Simulation summary

Within SevenNet-l3i5 (machine-learned potential), MgZn4Se5 [I-4] is found to have an elastic stiffness c44 of 26.65 GPa, a Poisson's ratio (Voigt–Reuss–Hill average) of 0.346, a polycrystalline longitudinal sound velocity of 4.109 km s⁻¹, a vt (polycrystal) of 1.994 km s⁻¹ and a ΘD (elastic) of 230.3 K.
tetragonal HfNiSi2 [P4/nmm] was studied in DFT-LDA, where its formation energy equals -0.72 eV/atom.